Calculated properties

| Formula | Space group | Theory | Energy of formation [eV per atom] |
|---|---|---|---|
| intermetallic Co<sub>3</sub>Ni<sub>2</sub> | R-3m, rhombohedral | DFT-PBEsol | 0.0 |
| intermetallic ScNb<sub>2</sub>Rh<sub>9</sub> | P4/mmm, tetragonal | DFT-r2SCAN | -0.6 |